Crystal; Space group; Case; lab value; Method; Remark; Calculated band gap Eg [eV]
Cl6KRbZr; I-4; -; -; RS-DDH+SOC; -; 6.54
Lu2S2Te; P-3m1; -; -; r2SCANh; -; 2.37
Cu2ZnCdGa2S6; P1; -1.2% biaxial strain in the (001) plane; -; evGW0@PBEsol; -; 1.35
CaGe4O9; C2; -; -; HSEsol; -; 5.04
indium oxide (In2O3); C2/m; (001) plane strained biaxially by -1.5%; unstrained In2O3 (cubic, Ia-3): band gap = 2.6 eV (indirect, forbidden); DFT (r2SCAN); -; 1.32
HfZr2S3Se3; Cm; -0.8% biaxial strain in the (001) plane; -; vdW-DF-cx; -; 0.50
C2MoSi; P-4m2; 2.5 GPa; -; DFT-PBEsol; -; 0.00
ordered PuIn0.5Ga0.5; P4/mmm; -; -; DFT (r2SCAN); doubtful: it relaxed to a cell whose proportions differ from the given one's by over 8%; 0.00
Zr3SiAs; Cmcm; -; -; hybrid DFT (HSE06); -; 0.00
Co2Ge3Hf3W; Amm2; at the lattice parameters of Ti3WCo2Ge3; -; hybrid DFT (HSE06); -; 0.00
C5H5Cl3Ti; P21/m; at 2 GPa; -; DD-RSH-CAM; -; 5.29
bcc antimony; -; 4 GPa; Sb (amorphous) at ambient pressure: band gap = 0.1 eV; GW (G0W0@PBE); -; 0.00
CsSbF4; C2; -; -; hybrid DFT (HSE06); -; 5.66
BaAlInPo4; P4222; -; -; DFT (LDA); -; 0.63
AlNaSe2; I-42d; -; -; DFT-PBEsol; -; 2.52
BeSeTeZn; Pmm2; (010) plane strained biaxially by -3%; -; GW (G0W0@HSE06); -; 2.34
lead(II) oxide (PbO); Pm-3m; -; PbO (phase not stated): band gap = 2.76 eV; DFT (LDA); -; 0.00
C12H12Br2Cl2CuN2; P-1; +1.5% biaxial strain in the (001) plane; -; PBEsol+DMFT; -; 0.00
Ag2HgSnSTe3; Cm; -; -; evGW@r2SCAN; doubtful; 0.17
EuZnIn; Imm2; +1.6% biaxial strain in the (001) plane; -; hybrid DFT (HSE06); -; 0.00
As2O6Ra; P-31m; -; -; hybrid DFT (HSE06); -; 5.18
Co2Si2U; P4/nmm; -; -; DFT-PBEsol; -; 0.00
Mn2FePtNi8; Cm; -; -; hybrid DFT (HSE06); -; 0.00
Mo2SeTe7W2; P3m1; under uniaxial strain of +1% in the [1-100] direction; -; GW (G0W0@r2SCAN); -; 0.77
CuGaSTe; Cc; -; -; DFT (r2SCAN); -; 0.92
Ge2InTe3; Immm; (001) plane strained biaxially by +3%; -; HISS+SOC; -; 0.00
AsGa2N; R3m; -; -; DFT (r2SCAN); -; 0.00
AgAu8; I4/mmm; under uniaxial strain of -0.5% in the [110] direction; -; hybrid DFT (HSE06); -; 0.00
Au3BaCu2; P6/mmm; at the lattice parameters of BaPt3Cu2; -; DFT (LDA); -; 0.00
Mg2Pd3Pt; Cmmm; +2.25% (001) biaxial strain, out-of-plane dimension fixed; -; HSE12s; -; 0.00
F2Li2Pb2STe; P4mm; -; -; hybrid DFT (HSE06); -; 1.58
C6H8As2O4S; P21/m; -; -; r2SCAN+D4; -; 1.32